DFT results

Q: What does r²SCAN give for NiZnSi (space group P4/nmm)?
A: The compression modulus is 129 GPa.

Q: What does HSE06 give for C$_{29}$H$_{33}$BNO$_2$P (space group P1)?
A: The calculated bandgap energy is 4.38 eV.

Q: What does r2SCAN+U+rVV10 give for Rb$_2$MoCl$_6$ (space group R$\bar{3}$m)?
A: The conduction-band effective mass parallel to the ab plane is 6.0 mₑ and the electron effective mass along [001] is 6.3 mₑ.

Q: What does r2SCAN+rVV10 give for C$_{12}$H$_{12}$BrP (space group C2/m)?
A: The C11 is 20.9 GPa, the C12 is 9.6 GPa, the C13 is 6.8 GPa, the C22 is 19.4 GPa, the C23 is 6.8 GPa and the C33 is 16.5 GPa.